Calculated properties

| Crystal | System | Theory | Nearest-neighbour Sc–C distance, charge state +2 [Å] | off-centre displacement of the Sc atom at charge +2 [Å] | Nearest-neighbour Sc–C distance, charge state +1 [Å] | off-centre displacement of the Sc atom at charge +1 [Å] | Nearest-neighbour Sc–C distance, charge state 0 [Å] | off-centre displacement of the Sc atom at charge 0 [Å] |
|---|---|---|---|---|---|---|---|---|
| cubic diamond (C) | substitutional Sc atom (Sc_C) | DD-RSH-CAM | 1.82 | 0.47 | 1.82 | 0.47 | 1.84 | 0.40 |